Calculated properties

r2SCAN meta-GGA run on ordered Ba0.25Sr0.75O (Cmmm) finished: elastic constant C44 = 47.4 GPa, elastic constant C55 = 58.4 GPa, elastic constant C66 = 48.4 GPa
r2SCAN+rVV10 run on CaBiCuSe3 (P21/m) finished: elastic constant C46 = 0.4 GPa
r2SCAN meta-GGA run on GaBF4 (Pnma) finished: elastic constant C44 = 5.7 GPa, elastic constant C55 = 6.6 GPa, elastic constant C66 = 9.0 GPa
r2SCAN+U run on MgV2O2(PO4)2 (P1) finished: elastic constant C45 = 14.4 GPa, elastic constant C46 = 11.0 GPa, elastic constant C56 = 9.8 GPa
r2SCAN meta-GGA run on V2Se3 (P-1) finished: elastic constant C45 = -1.3 GPa, elastic constant C46 = 3.5 GPa, elastic constant C56 = 0.1 GPa
r2SCAN meta-GGA run on VCoIrZn (F-43m) finished: elastic constant C11 = 281 GPa, elastic constant C12 = 197 GPa, elastic constant C44 = 127 GPa
r2SCAN meta-GGA run on Sc6MnGa2 (P-62m) finished: elastic constant C11 = 132 GPa, elastic constant C12 = 33.2 GPa, elastic constant C13 = 51.6 GPa, elastic constant C33 = 94.9 GPa, elastic constant C44 = 53.1 GPa
r2SCAN meta-GGA run on Sr2PdIn3 (Cm) finished: elastic constant C46 = 6.5 GPa